LAK on r²SCAN geometries predicts that an In atom (bonded to 4 O and 1 H; to 6 O without the defect; 2.00 Å from the defect) at an O vacancy holding one H (charge -1; as H on metal; the missing O was bonded to 4 In; nearest metals In at 1.7 Å, In at 2.2 Å, In at 2.3 Å, In at 2.6 Å and In at 3.7 Å) in amorphous phase of In-Ga-Zn-O with 5:1:6 cation stoichiometry (remark: such values missed their lab check, which had only other elements; a learned potential made the glass; it may ionize in a larger cell; metals trap two of the electrons, and in HSE06 such forms are almost never as stable as charge +1) has a ¹¹⁵In NQCC (C_Q) of -284 MHz.
LAK on r²SCAN geometries gives an In atom (neighbours O at 2.07, 2.22, 2.25, 2.26 and 2.31 Å; H at 1.88 Å; nearest metal Ga at 2.97 Å; 1.88 Å from the defect) at an O vacancy holding one H (charge -1; as H on metal; the missing O was bonded to 2 In and 1 Ga; nearest metals Ga at 1.6 Å, In at 1.9 Å, In at 2.3 Å, In at 3.2 Å and Zn at 3.3 Å) in amorphous phase of In-Ga-Zn-O with 1:2:1 cation stoichiometry (remark: such values missed their lab check, which had only other elements; a learned potential made the glass; metals trap two of the electrons, and in HSE06 such forms are almost never as stable as charge +1) a ¹¹⁵In NQCC (C_Q) of -187 MHz and a ηQ of 0.66.
r²SCAN with semicore states gives an In atom (bonded to 6 O at 2.10 to 2.28 Å) in amorphous In-Ga-Zn oxide (In:Ga:Zn = 4:1:1) (defect-free, quenched sample 4) (remark: such values missed their lab check, which had only other elements; a learned potential made the glass) a ¹¹⁵In NQCC (C_Q) of -218 MHz.
LAK on r²SCAN geometries predicts that an In atom (with a share of the trapped electrons; neighbours O at 2.11, 2.13 and 2.21 Å; nearest metal Zn at 2.53 Å; 1.99 Å from the defect) at an O vacancy (charge 0; the missing O was bonded to 1 In and 2 Zn; nearest metals In at 2.0 Å, Zn at 2.2 Å, Zn at 2.6 Å, Ga at 3.1 Å and Ga at 3.3 Å) in reduced-density amorphous InGaZnO4 (ρ = 4.75 g cm⁻³) (remark: such values missed their lab check, which had only other elements; a learned potential made the glass; includes a lasting rearrangement of the glass; the sign means little, as η is near 1) has a ¹¹⁵In NQCC (C_Q) of -436 MHz and a ηQ of 0.90.
r2SCAN meta-GGA gives an In atom (bonded to 5 O at 2.10 to 2.20 Å) in amorphous In2O3 (quenched structure 1, no defects) (remark: such values missed their lab check, which had only other elements; a learned potential made the glass) a ¹¹⁵In NQCC (C_Q) of 170 MHz and a ηQ of 0.34.
LAK on r²SCAN geometries gives an In atom (bonded to 6 O at 2.11 to 2.44 Å) in amorphous In-Ga-Zn oxide (In:Ga:Zn = 3:2:1) (defect-free, quenched sample 1) (remark: such values missed their lab check, which had only other elements; a learned potential made the glass) a ¹¹⁵In NQCC (C_Q) of -214 MHz.
HSE06 on r²SCAN geometries gives an In atom (with a share of the trapped electrons; neighbours O at 2.09, 2.22, 2.23 and 2.31 Å; nearest metal In at 2.80 Å; 2.11 Å from the defect) at an O vacancy holding one H (charge -1; as H on metal; the missing O was bonded to 3 In; nearest metals In at 2.1 Å, In at 2.1 Å, In at 2.3 Å, In at 3.5 Å and Zn at 3.5 Å) in a-InZnO (In:Zn = 1:5) (remark: such values missed their lab check, which had only other elements; a learned potential made the glass; it may ionize in a larger cell; metals trap two of the electrons, and in HSE06 such forms are almost never as stable as charge +1) a ¹¹⁵In NQCC (C_Q) of -196 MHz and a ηQ of 0.85.
LAK on r²SCAN geometries gives an In atom (bonded to 6 O; 3.51 Å from the defect) at interstitial H (charge -1; as a hydroxyl; nearest metals Zn at 2.0 Å, In at 2.4 Å, In at 2.7 Å, In at 2.7 Å and In at 3.0 Å) in a-InZnO (In:Zn = 1:1) (remark: such values missed their lab check, which had only other elements; a learned potential made the glass; metals trap two of the electrons, and in HSE06 such forms are almost never as stable as charge +1) a ¹¹⁵In NQCC (C_Q) of 186 MHz.
r2SCAN meta-GGA predicts that an In atom (bonded to 5 O at 2.08 to 2.29 Å) in amorphous phase of In-Ga-Zn-O with 4:2:3 cation stoichiometry (quenched structure 3, no defects) (remark: such values missed their lab check, which had only other elements; a learned potential made the glass) has a ¹¹⁵In NQCC (C_Q) of -101 MHz and a ηQ of 0.87.
r2SCAN meta-GGA predicts that an In atom (bonded to 7 O at 2.11 to 2.47 Å) in amorphous phase of In-Ga-Zn-O with 2:2:1 cation stoichiometry (quenched structure 2, no defects) (remark: such values missed their lab check, which had only other elements; a learned potential made the glass) has a ¹¹⁵In NQCC (C_Q) of 209 MHz and a ηQ of 0.82.
r2SCAN meta-GGA gives an In atom (bonded to 5 O; to 6 O without the defect; 2.33 Å from the defect) at an O vacancy (charge +2; the missing O was bonded to 2 In and 2 Zn; nearest metals In at 2.2 Å, In at 2.3 Å, Zn at 2.4 Å, Zn at 2.8 Å and Zn at 3.0 Å) in amorphous In-Ga-Zn oxide (In:Ga:Zn = 3:1:1) (remark: such values missed their lab check, which had only other elements; a learned potential made the glass) a ¹¹⁵In NQCC (C_Q) of 223 MHz and a ηQ of 0.61.
HSE06 on r²SCAN geometries predicts that an In atom (bonded to 5 O; to 6 O without the defect; 2.42 Å from the defect) at an O vacancy (charge +2; the missing O was bonded to 2 In and 2 Zn; nearest metals Zn at 2.4 Å, In at 2.4 Å, In at 2.4 Å, Zn at 2.9 Å and Zn at 3.4 Å) in amorphous phase of In-Ga-Zn-O with 1:1:4 cation stoichiometry (remark: such values missed their lab check, which had only other elements; a learned potential made the glass) has a ¹¹⁵In NQCC (C_Q) of 362 MHz.
HSE06 on r²SCAN geometries gives an In atom (bonded to 5 O; to 6 O without the defect; 2.54 Å from the defect) at an O vacancy holding one H (charge +1; as H on metal; the missing O was bonded to 3 In and 1 Ga; nearest metals Ga at 1.9 Å, In at 2.2 Å, In at 2.5 Å, In at 2.8 Å and In at 3.2 Å) in a-InGaO (In:Ga = 1:1) (remark: such values missed their lab check, which had only other elements; a learned potential made the glass) a ¹¹⁵In NQCC (C_Q) of -145 MHz.
LAK on r²SCAN geometries gives an In atom (bonded to 6 O; 3.89 Å from the defect) at an O vacancy (charge 0; the missing O was bonded to 1 In and 2 Ga; nearest metals Ga at 1.5 Å, Ga at 1.5 Å, In at 2.3 Å, Ga at 2.7 Å and Ga at 3.5 Å) in amorphous phase of In-Ga-Zn-O with 2:3:1 cation stoichiometry (remark: such values missed their lab check, which had only other elements; a learned potential made the glass) a ¹¹⁵In NQCC (C_Q) of 306 MHz.
HSE06 on r²SCAN geometries gives an In atom (bonded to 5 O; 3.39 Å from the defect) at an O vacancy holding one H (charge -1; as H on metal; the missing O was bonded to 1 In and 2 Ga; nearest metals Ga at 1.4 Å, In at 1.9 Å, Ga at 2.1 Å, In at 3.4 Å and Ga at 3.5 Å) in amorphous phase of In-Ga-Zn-O with 1:4:1 cation stoichiometry (remark: such values missed their lab check, which had only other elements; a learned potential made the glass; metals trap two of the electrons, and in HSE06 such forms are almost never as stable as charge +1) a ¹¹⁵In NQCC (C_Q) of -223 MHz.
r2SCAN meta-GGA gives an In atom (bonded to 6 O; 3.66 Å from the defect) at interstitial H (charge -1; as a hydroxyl; nearest metals In at 2.5 Å, In at 2.6 Å, In at 2.8 Å, In at 2.8 Å and Zn at 3.4 Å) in amorphous In-Ga-Zn oxide (In:Ga:Zn = 10:1:1) (remark: such values missed their lab check, which had only other elements; a learned potential made the glass; it may ionize in a larger cell; metals trap two of the electrons, and in HSE06 such forms are almost never as stable as charge +1; the sign means little, as η is near 1) a ¹¹⁵In NQCC (C_Q) of -199 MHz and a ηQ of 0.98.